DFT results

According to HSE06 hybrid DFT, K3Rb3H4Cl2 in C2 has an electron band mass of 0.62 m0. According to TM, MgB2GeO6 in R-3 (sheared by +1.5% between the [1-100] and [0001] axes) has an electron band mass of 1.06 m0. At the DFT-LDA level, CaInAlSe4 in I-4 ((100)-plane biaxial strain: -2%) shows an electron band mass of 0.27 m0. According to r²SCAN+rVV10, C7H5Bi in Pc has an electron band mass of 0.84 m0. At the DFT (PBEsol) level, LuAgS2 in I4_1md shows an electron band mass of 0.24 m0. At the r2SCAN meta-GGA level, rocksalt NaCl ((110)-plane biaxial strain: +1.5%) shows an electron band mass of 0.41 m0. At the DFT (PBEsol) level, Y2S2Se in C2/m shows an electron band mass of 0.42 m0. At the r2SCAN meta-GGA level, Sr4Bi2Se in I4/mmm shows an electron band mass of 0.09 m0.